First-principles data

Compound & Symmetry & System & Functional & Remark & Result \\
\hline
HfZrO₄ (hafnium zirconate) & Pc & carbon–silicon complex (C_O–Si_Hf), polar orthorhombic phase, Hf and Zr in alternate (001) planes, charge +1, spin 1/2, on the O site with 2 Hf and 1 Zr at a mean 2.11 Å, about C1 symmetry, nucleus: O with 2 Zr at 2.02 to 2.16 Å and 1 Hf at 2.08 Å, 2.78 Å from the atom with the most spin & DD-PBE0 on HSE06 geometries & - & ¹⁷O hyperfine coupling (A_xx + A_yy + A_zz)/3 -8.74 MHz; ¹⁷O dipolar hyperfine coupling T (A∥ = a_iso + 2T) -3.68 MHz; ¹⁷O quadrupole coupling constant 1.51 MHz; spin-up minus spin-down electron count in the atom's Voronoi cell 0.024 electrons \\
m-hafnium(IV) oxide & - & lutetium–lithium complex (Lu_Hf–Liᵢ), charge +1, spin 1/2, about C1 symmetry, nucleus: O with 3 Hf at 2.04 to 2.17 Å, 2.72 Å from the atom with the most spin & r²SCAN on HSE06 geometries & in a test radical the isotropic part was over 25% off the all-electron value & ¹⁷O hyperfine coupling (A_xx + A_yy + A_zz)/3 -14.8 MHz; ¹⁷O dipolar hyperfine coupling T (A∥ = a_iso + 2T) -14.4 MHz \\
cubic yttrium sesquioxide & - & hydrogen–oxygen complex (Hᵢ–Oᵢ), charge 0, spin 1/2, about C1 symmetry, nucleus: O with 1 O at 2.23 Å and 4 Y at 2.25 to 2.47 Å, part of the defect and with the most spin & hybrid DFT (HSE06) & this charge is never the stable one & ¹⁷O hyperfine coupling (A_xx + A_yy + A_zz)/3 -53.0 MHz; ¹⁷O dipolar hyperfine coupling T (A∥ = a_iso + 2T) -95.8 MHz; ¹⁷O quadrupole coupling constant -11.5 MHz; EFG asymmetry parameter η 0.09; spin-up minus spin-down electron count in the atom's Voronoi cell 0.613 electrons; N_s↑ − N_s↓ in the atom's PAW sphere 0.011 electrons \\
rock-salt magnesium monoxide & - & titanium–hydrogen complex (Ti_Mg–Hᵢ), charge 0, spin 1/2, about Cs symmetry, nucleus: O with 1 H at 2.01 Å, 5 Mg at 2.01 to 2.26 Å and 1 Ti at 2.15 Å, 2.15 Å from the atom with the most spin, mean of 2 alike & DD-PBE0 on HSE06 geometries & - & ¹⁷O hyperfine coupling (A_xx + A_yy + A_zz)/3 4.79 MHz; ¹⁷O dipolar hyperfine coupling T (A∥ = a_iso + 2T) -2.84 MHz; ¹⁷O quadrupole coupling constant 1.75 MHz; spin-up minus spin-down electron count in the atom's Voronoi cell 0.011 electrons \\